Computed values

formula	symmetry	functional	result
SrZrF₆	Cmme	r²SCAN+rVV10	m*_DOS,e 9.83 m₀; hole density-of-states effective mass 4.41 m₀; minimum CB to CB+1 separation ΔE_min around the CBM 0.06 eV; smallest principal value of the conduction-band effective mass tensor 6.89 m₀; maximum directional electron effective mass 34.75 m₀; abs(Ec↑ − Ec↓) 0.00 eV
Bi₅Ti₂O₁₂ (11-1) surface	C2/m	r2SCAN meta-GGA	surface energy σ 0.45 J m-2